Computed values

| compound | system | method | d(F–Hf) of the new bond in the product [Å] | d(Mo–O) of the new bond in the product [Å] |
|---|---|---|---|---|
| clean (-111) facet of m-HfO2 | ligand transfer O* + MoF6 → O-MoF5* + F*, which hands F to a top Hf atom (originally bonded to 6 O), 1.31 nm² slab cell | r2SCAN+rVV10 | 1.91 | 1.74 |